Simulation summary

formula, case, method, result
gaseous SnCl2Br, name: bromodichlorotin, ωB97M-V//ωB97X-D3(BJ), Sn 5s weight in the excess-electron MO of the relaxed anion 29 %; Cl 3p weight in the excess-electron MO of the relaxed anion 27 %; Sn 5p weight in the excess-electron MO of the relaxed anion 21 %; Br 4p weight in the excess-electron MO of the relaxed anion 21 %; excess-electron orbital RMS radius (optimised anion) 2.3 Å
gaseous SnF2(OH)2, name: difluorodihydroxotin, ωB97M-V//ωB97X-D3(BJ), Sn 5s weight in the excess-electron MO of the relaxed anion 36 %; Sn 5p weight in the excess-electron MO of the relaxed anion 23 %; F 2p weight in the excess-electron MO of the relaxed anion 19 %; O 2p weight in the excess-electron MO of the relaxed anion 14 %; share of the attached electron's orbital in the relaxed anion not accounted for by the isolated atoms' occupied shells 6 %; excess-electron orbital RMS radius (optimised anion) 1.9 Å
gaseous SnCl3I, name: trichloroiodotin, ωB97M-V//ωB97X-D3(BJ), Sn 5s weight in the excess-electron MO of the relaxed anion 32 %; I 5p weight in the excess-electron MO of the relaxed anion 29 %; Cl 3p weight in the excess-electron MO of the relaxed anion 26 %; Sn 5p weight in the excess-electron MO of the relaxed anion 8 %; excess-electron orbital RMS radius (optimised anion) 2.5 Å